Simulation summary

| Formula | Space group | System | Method | Remark | Result | experimental value |
|---|---|---|---|---|---|---|
| Ru$_{2}$VGa | Cmcm | - | PBE | - | minimum plasma frequency over all directions 1.33 eV; maximum plasma frequency over all directions 1.83 eV; RMS Fermi velocity v$_{F}$,rms 2.10 10⁵ m/s; ρλ 44.6 10⁻¹⁶ Ω m²; minimum ρλ over the transport axes 33.7 10⁻¹⁶ Ω m²; product of bulk resistivity and mean free path along the least favourable axis 60.8 10⁻¹⁶ Ω m² | - |
| SrOs$_{2}$Si$_{2}$ | I4/mmm | - | PBE | - | total magnetic moment per atom 0.0 μB/atom | - |
| PbFCl-type bismuth oxybromide | - | - | r²SCAN+rVV10 | - | enthalpy of formation -1.3 eV per atom | formation enthalpy = -297 kJ/mol |
| orthorhombic molybdenum trioxide | - | - | r²SCAN+D4 | or more | maximum directional electron effective mass 50 m₀ | - |
| Na$_{2}$TlSbS$_{3}$ | P2$_{1}$3 | - | r²SCAN+rVV10 | - | enthalpy of formation -0.9 eV per atom | - |
| Bi2O2(C4O4) | C2/m | - | HSE06 | - | computed energy gap 2.9 eV | - |
| Ta$_{2}$Si (ditantalum silicide) | I4/mcm | - | r2SCAN | - | enthalpy of formation -0.6 eV per atom | formation enthalpy = -127 kJ/mol (298 K) |
| LiRh$_{6}$B$_{4}$ | P$\bar{6}$m2 | - | r2SCAN | - | enthalpy of formation -0.3 eV per atom | - |
| PbIn$_{2}$Zr$_{2}$O$_{4}$ | P$\bar{3}$m1 | - | PBEsol | - | total magnetic moment per atom 0.0 μB/atom | - |
| YCo$_{2}$Al$_{2}$C | P4/mmm | - | r2SCAN | the magnetic order is undecided | maximum local magnetic moment 0.86 μB; J$_{s}$ 0.25 T; absolute spin polarisation at the Fermi level 27 %; min(E$_{non}$-FM) − E$_{FM}$ 1.7 meV per magnetic atom | - |
| K$_{3}$Be$_{4}$(P$_{3}$O$_{10}$)(PO$_{4}$)$_{2}$ | C2 | - | r²SCAN+rVV10 | - | volume per atom 13 Å³ per atom | - |
| Ba3GeO | Pnma | temperature: 300 | r²SCAN+rVV10 | - | 4-phonon to total scattering rate ratio for heat-carrying modes (phonon BTE, r2SCAN, 300 K) 11 %; phonon mean free path at which the normalized cumulative κ$_{L}$ reaches 0.5 (BTE with r2SCAN, T = 300 K) 8.2 nm | - |
| SrHBr | P4/nmm | - | r²SCAN+rVV10 | - | enthalpy of formation -1.6 eV per atom | - |
| perovskite strontium cerate | - | - | HSE06 | - | computed direct gap E$_{g}$^dir 4.22 eV | - |
| PNCl$_{2}$ (phosphonitrilic chloride) | Cmc2$_{1}$ | - | HSE06 | - | computed direct gap E$_{g}$^dir 6.05 eV | - |
| ordered PbZr$_{0.5}$Ti$_{0.5}$O$_{3}$ | R3 | - | r2SCAN | - | total magnetic moment per atom 0.0 μB/atom | - |
| L12 Pt$_{3}$Al | - | - | r2SCAN | - | flat-surface solar absorptance 41 %; localised surface plasmon Q factor (−ε$_{1}$/ε$_{2}$) for 633 nm light 0.00; R at 633 nm 60 %; visible light transmittance of a film 10 nm thick 11 %; polarization-dependent reflectance difference (633 nm) 0 points; ⟨ε$_{2}$^inter⟩ (λ = 800–2500 nm) 20.1 | - |
| TaON | I41md | - | r2SCAN | - | total magnetic moment per atom 0.0 μB/atom | - |
| HfSiAs | P4/nmm | - | PBEsol | - | ρ$_{ph}$(300 K) along the most conductive axis 12.29 micro-ohm cm; resistivity anisotropy ρ$_{max}$/ρ$_{min}$ 4.62; phonon-limited electrical resistivity at 77 K from the Ziman formula 2.21 micro-ohm cm; phonon-limited TCR at 300 K 0.38 % per K; Drude scattering time τ at 300 K 11.2 fs; unscreened plasma energy ħω_p calculated with the PBEsol functional 5.13 eV | - |
| GdCo$_{2}$B$_{2}$C | I4/mmm | - | r2SCAN | - | compression modulus 185 GPa | - |
| Y$_{2}$AlSi$_{3}$ | Imm2 | - | anisotropic Eliashberg theory in r²SCAN | - | anisotropic Migdal–Eliashberg critical temperature T$_{c}$ calculated with r²SCAN 1.7 K | - |
| Pd$_{2}$HgPb | Fm$\bar{3}$m | - | r2SCAN | - | ρ 13.70 g/cm³; decomposition energy (negative if stable) 56 meV atom⁻¹; cohesive energy 3.07 eV per atom; DOS at E$_{F}$ 0.31 per eV per atom | - |
| Y2CBr2 | P-3m1 | - | PBEsol's harmonic phonons | - | signed zero-point correction to the bandgap without lattice expansion -121 meV; band gap renormalization at 300 K (fixed lattice) -148 meV | - |
| KNa$_{2}$AlH$_{6}$ | R3 | - | PBEsol | - | ρ 1.62 g/cm³ | - |